- Ca2AlSbO6 (C2/m): HSE average nearest-neighbor distance at the 6-coordinate Al site 1.913 Å